Task: estimate the r2SCAN+SOC result for cubic double perovskite barium zinc tungstate (+3.6% biaxial strain in the (110) plane, other dimensions held).
Answer: calculated band gap 3.30 eV

Task: estimate the r2SCAN result for Mg2Zn4Se5Te (P3).
Answer: calculated band gap 2.23 eV

Task: estimate the PBEsol+D3(BJ) result for Pb3Ge2Si (P3m1) (on the lattice of Sn3Ge2Si).
Answer: calculated band gap 0.00 eV

Q: What does HSE06 give for ZrMoNiSi3 (Amm2)?
A: The calculated band gap is 0.00 eV.

Q: What does LDA+U give for ordered Mg0.75Hg0.25Se (R-3m) (remark: doubtful: the gap is so narrow that the bands may be crossed or inverted)?
A: The calculated band gap is 0.08 eV.

Q: What does r2SCAN give for ordered Mo0.5W1.5IrCu (C222)?
A: The calculated band gap is 0.00 eV.

Q: What does HISS give for PtAu2 (P-3m1)?
A: The calculated band gap is 0.00 eV.

Q: What does GW (G0W0 from PBE) give for GaBP2 (P-4m2)?
A: The calculated band gap is 1.11 eV.

Q: What does PBE0 give for In2Ga3P4Sb (R3m) (+1.6% biaxial strain in the (0001) plane)?
A: The calculated band gap is 0.95 eV.

Task: estimate the HSE12s result for ZrTiNbN3 (P3m1).
Answer: calculated band gap 0.00 eV

Task: estimate the rSCAN result for CaB2C2 (I4/mcm).
Answer: calculated band gap 0.66 eV

Task: estimate the PBEsol+U+D3(BJ)-ATM result for vanadyl arsenate (P4/nmm).
Answer: calculated band gap 1.94 eV

Task: estimate the HSE06 result for Hf2MoSiC4 (P3m1) (+2.25% uniaxial strain along [1-100], other dimensions held).
Answer: calculated band gap 0.00 eV

Task: estimate the BEEF-vdW result for Cd2SnSiAs4 (I-42m) (+1.2% uniaxial strain along [100]).
Answer: calculated band gap 0.00 eV

Q: What does HSE06 give for Ga2TaAsO8 (Cmmm) (-2.4% biaxial strain in the (010) plane)?
A: The calculated band gap is 3.39 eV.

Task: estimate the PBEsol+DMFT result for CoNi5 (P4/mmm) (-1.6% uniaxial strain along [110]).
Answer: calculated band gap 0.00 eV

Task: estimate the r2SCAN+D3(BJ) result for A7 antimony (+3.38% shear strain between [1-100] and [0001]).
Answer: calculated band gap 0.00 eV
When unstrained Sb (amorphous) is measured, the band gap is 0.1 eV.

Task: estimate the PBEsol+DMFT result for NiAu (P4/nmm) (at 4 GPa).
Answer: calculated band gap 0.00 eV

Task: estimate the HISS result for SrHfNiAs2 (I-4m2).
Answer: calculated band gap 0.76 eV

Task: estimate the HSE06 result for AgGaSnSe4 (I-4).
Answer: calculated band gap 1.86 eV
In experiments on AgGaSnSe4 (tetragonal), the band gap is 1.7 eV.

Q: What does r2SCAN+rVV10 give for SrGe2Br6 (C2/m)?
A: The calculated band gap is 2.72 eV.

Task: estimate the HSE06 result for Ta2W3Nb2 (R-3m).
Answer: calculated band gap 0.00 eV

Q: What does HSE06 give for BaSrMg (Imma)?
A: The calculated band gap is 0.00 eV.

Q: What does HSE06 give for GaAl5P5As (Cm) (at 1 GPa)?
A: The calculated band gap is 2.15 eV.

Q: What does HSE06 give for YZn3 (Pm-3m)?
A: The calculated band gap is 0.00 eV.

Task: estimate the HSEsol result for kappa-Co3AlC (Pm-3m).
Answer: calculated band gap 0.00 eV

Q: What does HSE06 give for In2GaN3 (Cmc21)?
A: The calculated band gap is 1.24 eV.

Q: What does HSE06 give for Na2SrPbCl6 (R3) (+2.25% shear strain between [11-20] and [1-100])?
A: The calculated band gap is 5.38 eV.

Task: estimate the HSE06 result for ordered In0.25Al0.75N (Amm2) (-1.5% biaxial strain in the (001) plane).
Answer: calculated band gap 3.20 eV

Q: What does GLLB-SC give for germanium carbide (R-3m) (+1.5% biaxial strain in the (10-10) plane)?
A: The calculated band gap is 0.82 eV.

Q: What does HISS give for Au2In3Sb (P-4m2)?
A: The calculated band gap is 0.00 eV.

Task: estimate the N12 result for CsSbSe2 (R3m).
Answer: calculated band gap 0.51 eV